Formula & Symmetry & Case & Theory & Density of states within about 0.2 eV of the Fermi level [states/eV per atom] & Energy relative to the unstrained cell [meV/atom] & Mean in-plane stress, positive in tension [GPa] \\
\hline
BaLa2Ir & R-3m & -0.5% biaxial strain in the (0001) plane & TM & 0.954 & 0.429 & -0.299 \\